DFT results

YAgTe2 (P-3m1) was studied in hybrid DFT (HSE06), where its elastic Debye temperature equals 181.1 K.

Nb₃Ge₅As (C2) was studied in DFT-PBEsol, where its elastic Debye temperature equals 484.6 K.